crystal, space group, system, functional, remark, surface energy [J/m2]
scheelite-type strontium chromate(001) surface, -, 9.2 Å thick, DFT (r2SCAN), -, 0.47
ZnHgMg₂Se₄(100) surface, "I4̄2m, no. 121", 5.9 Å thick, N12, doubtful: it includes the strain energy of another functional's geometry, 0.75
wolframite-type nickel molybdate(001) surface, -, 7.3 Å thick, DFT-PBEsol, not the ground state, 1.21
VNb₂Se₄(010) surface, "C2/m, no. 12", 5.2 Å thick, DFT (LDA), not the ground state; doubtful: it includes the strain energy of another functional's geometry, 1.00
NbTiGe(101̄0) surface, "P6̄2m, no. 189", 11.9 Å thick, r2SCAN+SOC, doubtful: it includes the strain energy of another functional's geometry, 2.37
Ga₅Sc₄Ca(110) surface, "P4/mmm, no. 123", 9.5 Å thick, hybrid DFT (HSE06), doubtful: it includes the strain energy of another functional's geometry, 1.03
Ni₂YMgSi₂(112̄0) surface, "P3̄m1, no. 164", 8.1 Å thick, MACE-MPA-0 (machine-learned potential), -, 1.39
ZnHf₂C(112̄0) surface, "R3̄m, no. 166", 8.1 Å thick, hybrid DFT (HSE06), doubtful: it includes the strain energy of another functional's geometry, 2.44
Sc₂NO(001) surface, "C2/c, no. 15", 8.9 Å thick, DFT-PBEsol, -, 1.36
MgHfPtPd, F-43m, "(110) surface, 9.1 Å film", HISS, doubtful: it includes the strain energy of another functional's geometry, 1.50
MgY3Ir2, P4/mmm, "(110) surface, 9.8 Å film", hybrid DFT (HSE06), doubtful: it includes the strain energy of another functional's geometry, 1.14
Al₃ZnCa₃Ge₂(101̄0) surface, "P6̄2m, no. 189", 18.1 Å thick, DFT (r2SCAN), -, 0.95
CrAg₂O₂(101̄0) surface, "P3̄m1, no. 164", 5.0 Å thick, CHGNet 0.3.0 (machine-learned potential), -, 0.72
Pd₄RuTi₃(110) surface, "P4/mmm, no. 123", 9.0 Å thick, DFT-PBEsol, -, 1.94
Ti2ZnO, Cmcm, "(110) surface, 8.7 Å film", SevenNet-l3i5 (machine-learned potential), -, 1.05
WMoC, P-3m1, "(10-10) surface, 7.9 Å film", DFT (r2SCAN), -, 3.13
URuB4, Cmmm, "(010) surface, 4.7 Å film", r2SCAN+rVV10, -, 3.24
Cu₄Ca₂SiGe(101̄0) surface, "P3̄m1, no. 164", 10.6 Å thick, hybrid DFT (HSE06), doubtful: it includes the strain energy of another functional's geometry, 1.22
SnBeSb₂(110) surface, "I4̄2d, no. 122", 6.4 Å thick, rev-vdW-DF2, doubtful: it includes the strain energy of another functional's geometry, 0.73
AlCu₂Ba(101̄0) surface, "R3̄m, no. 166", 6.2 Å thick, DFT-PBEsol, -, 1.13
ordered Sr₀.₅Ca₀.₅Si₂(100) surface, "I4̄m2, no. 119", 6.5 Å thick, DFT (r2SCAN), -, 0.88
HfZr2Zn3, P4/mmm, "(110) surface, 9.3 Å film", hybrid DFT (HSE06), doubtful: it includes the strain energy of another functional's geometry, 1.91
ZnBeS₂(100) surface, "Pna2₁, no. 33", 6.2 Å thick, hybrid DFT (HSE06), -, 0.47
CuRuYLa(110) surface, "F4̄3m, no. 216", 7.3 Å thick, WC, doubtful: it includes the strain energy of another functional's geometry, 1.30